| compound | space group | system | functional | energy of substitution [eV] |
|---|---|---|---|---|
| AgIn5 | P4/mmm | Mg substituting for In (site 3 of 3), 1 in 20 | PBEsol | -0.44 |